Calculations on O3 on the 0.25 ML fcc-O (2×2) precovered Pt(111) surface (coverage 0.94 × 10¹⁴ cm⁻², molecular state) with r²SCAN+rVV10 (remark: at best metastable, as a reacted form is lower in r2SCAN+rVV10; a bond of the surface opens) yield a minimum O-Pt distance between adsorbate O and surface Pt of 2.01 Å and a largest change in O–O bond distance upon adsorption of 0.131 Å.